BiNi2FeO6 (bismuth nickel iron oxide) [R3], at T = 300 K | r2SCAN+U | a-axis phonon thermal conductivity κ_ph: 9.8 W m⁻¹ K⁻¹ | κ_ph ∥ b: 9.8 W m⁻¹ K⁻¹ | LTC along the c-axis: 10 W m⁻¹ K⁻¹